{"formula": "zinc cadmium indium oxide (ZnCdIn4O8)", "sg": "F-43m", "xc": "DFT-PBE", "formation energy per atom [eV atom⁻¹]": -1.5}